We ran PET-OMat-S (machine-learned potential) on monoclinic YAl3N4 (space group C2/m) and found that its volume is 10 Å³/atom.
We ran revPBE on Cd2SeTe (space group P3m1) and found that its volume is 34 Å³/atom.